DFT results

CuAu-ordered AsGa2P
functional: PBEsol+D3(BJ)+SOC
electron effective mass m*: 0.30 m_0

Ca2Cl7Cs3 [I4/mmm], at the lattice parameters of Rb3Ca2Cl7
functional: DFT (LDA)
electron effective mass m*: 0.70 m_0

MgO6Ti2Zn [C2/c]
functional: DFT-r2SCAN
electron effective mass m*: 2.51 m_0

indium monotelluride [P-6m2], -1.5% biaxial strain parallel to (0001)
functional: PBE+D4
remark: doubtful
electron effective mass m*: 0.07 m_0
experimental value: unstrained InTe (tetragonal, I4/mcm): electron mass 0.09 m_e

Ga2In2SSe3 [P3m1]
functional: r2SCAN+D3(BJ)-ATM
electron effective mass m*: 0.15 m_0

hafnium silicate [Cmmm], under 6 GPa pressure
functional: DFT-r2SCAN
electron effective mass m*: 0.58 m_0

H2KNaO2 [Pm]
functional: DFT-PBEsol
electron effective mass m*: 0.48 m_0

zinc-blende silicon carbide
functional: RPBE
electron effective mass m*: 0.30 m_0
experimental value: electron mass 0.32 m_e (3C, conductivity)

CaO4Zn3 [Pmm2]
functional: DFT-r2SCAN
electron effective mass m*: 0.27 m_0

Ga8GeO16Sn [P-1], -1% biaxial strain parallel to (010)
functional: PBEsol+D3
electron effective mass m*: 0.25 m_0

AlGa5N6 [P3m1], -1.5% biaxial strain parallel to (0001)
functional: PBE+D3
electron effective mass m*: 0.21 m_0

Ga4STe3 [P3m1]
functional: LDA (VWN)
remark: doubtful
electron effective mass m*: 0.28 m_0

Mg4S2SeTe [P3m1]
functional: DFT-PBEsol
electron effective mass m*: 0.22 m_0

O6Pb2SnTi [Pmm2], +1% biaxial strain parallel to (010)
functional: vdW-DF-cx
electron effective mass m*: 0.61 m_0

cubic sodium thioantimonate
functional: DFT-PBEsol
remark: doubtful
electron effective mass m*: 0.76 m_0

CsF6RbSn [P3m1], +2% biaxial strain parallel to (10-10)
functional: DFT-PBEsol
electron effective mass m*: 0.66 m_0

bismuth scandate [Pnma], uniaxial strain ε = +3% along [100]
functional: DFT-PBEsol
electron effective mass m*: 0.54 m_0

MoSe8W3 [P-6m2], -1% biaxial strain parallel to (0001)
functional: PBE+D3(BJ)
electron effective mass m*: 0.46 m_0

BaHf2O6Sr [Fm-3m]
functional: DFT-PBEsol
electron effective mass m*: 0.47 m_0

AlN2Sc [P-6m2], at the lattice parameters of GaAlN2
functional: rSCAN
electron effective mass m*: 0.49 m_0

AlGaIn2P4 [P-4m2], -1% biaxial strain parallel to (001)
functional: GLLB-SC
electron effective mass m*: 0.16 m_0

CeOTe [F-43m]
functional: r2SCAN+D3(BJ)
remark: doubtful
electron effective mass m*: 4.35 m_0

BST50 [Amm2], +3% biaxial strain in (001), no Poisson relaxation
functional: DFT-PBE
electron effective mass m*: 0.71 m_0

Ga2InLuO6 [P-3m1]
functional: DFT-PBEsol
electron effective mass m*: 0.26 m_0